First-principles data

## Cs2Mo3P3 (P-6m2)
r2SCAN+rVV10 results
net moment: 0.00 μB per atom

## YGaS2 (yttrium gallium sulfide) (R3m, no. 160)
r2SCAN meta-GGA results
net moment: 0.00 μB per atom

## Cd2Cl3 (cadmium chloride) (C2/m, no. 12)
r2SCAN+rVV10 results
net moment: 0.00 μB per atom

## IrTe2 (iridium telluride) (C2/m, no. 12)
r2SCAN+rVV10 results
net moment: 0.00 μB per atom

## NiPd2Te6 (nickel palladium telluride) (P-3m1, no. 164)
r2SCAN+rVV10 results
net moment: 0.00 μB per atom

## RbLiHfTe3 (rubidium lithium hafnium telluride) (P21/m, no. 11)
r2SCAN meta-GGA results
net moment: 0.00 μB per atom

## Y2CoRuI (yttrium cobalt ruthenium iodide) (P63mc, no. 186)
r2SCAN+rVV10 results
remark: the magnetic order is undecided
net moment: 0.38 μB per atom

## PbBi4Te7 (lead bismuth telluride) (P-3m1, no. 164)
rev-vdW-DF2 results
net moment: 0.00 μB per atom